[DFT (PBEsol)] InMnGaF6 (space group P312): V/N = 16.3 Å^3/atom
[DFT-LDA] MoCu (space group P4/mmm, no. 123): V/N = 13.1 Å^3/atom
[DFT (PBEsol)] Sc3Ni2Ga (space group P4/mmm, no. 123): V/N = 16.2 Å^3/atom
[HSE06 hybrid DFT] BaBi2B2O7 (space group R32, no. 155): V/N = 14.5 Å^3/atom
[r2SCAN meta-GGA] CaMgAgGa (space group F-43m): V/N = 21.2 Å^3/atom
[DFT (PBEsol)] Ti2CoNiSi2 (space group Pmc21, no. 26): V/N = 12.7 Å^3/atom
[MACE-MPA-0 (machine-learned potential)] La2AsN (space group P4/mmm, no. 123): V/N = 24.5 Å^3/atom
[PET-OMAD-S (machine-learned potential)] Ba2CaMgGe2 (space group Pmc21): V/N = 29.7 Å^3/atom